| formula | space group | system | method | remark | γ_surf [J m⁻²] |
|---|---|---|---|---|---|
| Sc₂Ti₃Sb₂S₁₂(115̄) | C2/m | - | r2SCAN+rVV10 | perhaps lowered by a distortion | 0.6 |
| CsRbAg2(NO3)2F2 | P-6m2 | (11-22) surface | r²SCAN | - | 0.2 |
| alpha-nickel(II) sulfide(112̄1) | - | - | r²SCAN | may be polar | 1.0 |
| K₅AgS₂(001) | I4/mcm | - | r²SCAN | may be polar | 0.3 |
| Zr6O2N | Pnnm | (113) surface | r²SCAN | - | 1.8 |
| La₃Ni₄(021) | Cmcm | nonmagnetic calculation | r²SCAN | - | 0.9 |
| sodium cobalt oxide(110) | Pna2₁ | - | r²SCAN | may be polar | 0.6 |
| Cs₄K₄CrO₅(N₃)₃F(011) | P1 | nonmagnetic calculation | r2SCAN+rVV10 | - | 0.3 |
| MoRu₃(0001) | P6̄m2 | - | r²SCAN | - | 2.4 |
| NaCrSe2 | R-3m | (10-14) surface | r²SCAN | - | 0.5 |
| Zn2AuInO4 | P-6m2 | (21-30) surface | r²SCAN | - | 1.1 |
| Zr₂TaW₂C₃(112) | I4/mmm | - | r²SCAN | - | 2.7 |